DFT results

* YVO4 (space group I41/amd): r2SCAN0 (remark: the highest polar mode's) long-wavelength transverse optical (TO) phonon frequency 846 cm-1